| Crystal | Space group | Case | Method | Remark | Result | experiment |
|---|---|---|---|---|---|---|
| ScNbN2 | R3m | - | HSE | - | theoretical least direct gap 0.72 eV | - |
| rhombohedral Gd2Re2Ni15 intermetallic | No. 166 | - | r²SCAN | - | volume 12.7 Å³/atom | - |
| MgTiRh6B | F-43m | no spin | r²SCAN | - | shear modulus 106 GPa; Young's modulus 276 GPa | - |
| cubic SbH3 | No. 198 | - | r2SCAN+D4 | - | density 2.91 g/cm³; energy above competing phases 255 meV/atom | - |
| orthorhombic copper beryllium aluminum sulfide (CuBeAlS3) | No. 21 | - | GGA-PBE | - | formation energy -0.87 eV/atom | - |
| monoclinic silver bromide (AgBr9) | No. 5 | - | r2SCAN+rVV10 | - | formation energy -0.10 eV/atom | - |
| CeOs4P12 | Im-3 | - | r2SCAN+rVV10 | - | volume 15.5 Å³/atom | - |
| tetragonal HfPdAu intermetallic | No. 129 | - | r²SCAN | - | bulk modulus 176 GPa | - |
| monoclinic cesium thallium fluoride (CsTl3F4) | No. 6 | - | r²SCAN | - | magnetic moment 0.00 μB/atom | - |
| hexagonal promethium zinc silicide (Pm2Zn6Si3) | No. 189 | - | r²SCAN | - | volume 17.8 Å³/atom | - |
| tetragonal LiPF6 | No. 102 | - | r²SCAN | - | density 2.95 g/cm³; energy above competing phases 12 meV/atom; cohesive energy 4.23 eV/atom | LiPF6 (R-3): density 2.84 g/cm³ |
| hexagonal YAlO3 | No. 194 | - | GGA-PBE | - | formation energy -3.22 eV/atom | YAlO3 (perovskite, Pnma): formation enthalpy -1813.4 kJ/mol (298 K) |
| monoclinic cobalt iron molybdenum oxide (CoFe3Mo4O16) | No. 8 | - | r2SCAN+U | the magnetic order is undecided | largest atomic moment 3.45 μB; magnetisation 0.00 T; lead of parallel spins over the best other order 0.0 meV per magnetic atom | - |
| orthorhombic sodium cadmium sulfide (Na4CdS3) | No. 44 | - | G0W0 from r2SCAN | - | least direct gap by G0W0 from r2SCAN 3.85 eV; excess of the least direct gap over the band gap by G0W0 from r2SCAN 0.00 eV | - |
| stannite-type Cu2ZnGeTe4 | - | - | HSE | - | volume 27.5 Å³/atom | - |
| orthorhombic thallium tantalum oxide (Tl3TaO4) | No. 44 | - | HSE | - | theoretical least direct gap 3.97 eV; density 7.85 g/cm³; energy above competing phases 21 meV/atom | - |
| tetragonal sodium uranium fluoride (Na3UF7) | No. 76 | - | r2SCAN+U | - | formation energy -3.46 eV/atom | - |
| tetragonal K2ZnGeO4 | No. 82 | - | r2SCANh | - | theoretical band gap 4.48 eV | - |
| monoclinic hafnium titanium oxide (HfTi2O6) | No. 12 | - | r2SCANh | - | theoretical least direct gap 4.59 eV; density 5.99 g/cm³; energy above competing phases 60 meV/atom | - |
| orthorhombic strontium magnesium fluoride (SrMgF4) | No. 36 | - | r2SCAN+rVV10 | - | shear modulus 37 GPa; Young's modulus 95 GPa | - |
| CsIn4Br5 | I4/mmm | - | HSEsol | - | formation energy -0.88 eV/atom | - |
| triclinic Ba3Sb2Te6 | No. 2 | - | r2SCAN+rVV10 | - | formation energy -1.06 eV/atom | - |
| orthorhombic potassium magnesium palladium fluoride (K2MgPdF6) | No. 51 | - | r²SCAN | - | volume 14.3 Å³/atom | - |
| cubic potassium thallium uranium oxide (KTlU2O6) | No. 225 | - | r²SCAN | - | density 8.42 g/cm³; energy above competing phases 0 meV/atom; cohesive energy 6.08 eV/atom | - |